DFT results

Calculations on tetragonal Zr$_{4}$ZnSi (P4/mcc) with r2SCAN yield a width of hyperbolic range of 0.00 eV and a mean interband ε2 from 800 to 2500 nm of 39.

Calculations on hexagonal Mg$_{2}$Ga (P$\bar{6}$2m) with r2SCAN yield a width of hyperbolic range of 0.00 eV and a mean interband ε2 from 800 to 2500 nm of 41.

With r2SCAN, we obtain for orthorhombic LaY$_{2}$Mg$_{3}$Ir$_{3}$ (Amm2) a width of hyperbolic range of 0.00 eV and a mean interband ε2 from 800 to 2500 nm of 40.

Calculations on tetragonal Ta$_{5}$Mo$_{4}$Ir (P4/mmm) with r2SCAN yield a width of hyperbolic range of 0.00 eV and a mean interband ε2 from 800 to 2500 nm of 58.

Calculations on Y4TlIn3 (P4/mmm) with r2SCAN yield a width of hyperbolic range of 0.00 eV and a mean interband ε2 from 800 to 2500 nm of 33.

Calculations on tetragonal Pd$_{6}$SnTe (P4/mmm) with r2SCAN yield a width of hyperbolic range of 0.00 eV and a mean interband ε2 from 800 to 2500 nm of 36.

Calculations on orthorhombic LaRu$_{2}$Al$_{3}$ (Cmcm) with r2SCAN yield a width of hyperbolic range of 0.00 eV and a mean interband ε2 from 800 to 2500 nm of 42.

Calculations on orthorhombic LaCuZn (Pnma) with r2SCAN yield a width of hyperbolic range of 0.00 eV and a mean interband ε2 from 800 to 2500 nm of 53.

Calculations on tetragonal ScIrIn$_{5}$ (P4/mmm) with r2SCAN yield a width of hyperbolic range of 0.00 eV and a mean interband ε2 from 800 to 2500 nm of 32.

With r2SCAN+rVV10, we obtain for trigonal PtAu$_{2}$Bi$_{6}$ (P$\bar{3}$1m) a width of hyperbolic range of 0.00 eV and a mean interband ε2 from 800 to 2500 nm of 68.

With r2SCAN+rVV10, we obtain for monoclinic KPd$_{2}$Sb$_{2}$ (C2/m) a width of hyperbolic range of 0.00 eV and a mean interband ε2 from 800 to 2500 nm of 18.

With r2SCAN, we obtain for In2Ga4Bi (P2/m) a width of hyperbolic range of 0.00 eV and a mean interband ε2 from 800 to 2500 nm of 83.